Simulation summary

| compound | space group | theory | Cm magnetic moment [Bohr magnetons] |
|---|---|---|---|
| RbLiCmO₃ | Cmcm, no. 63 | r2SCAN | 5.66 |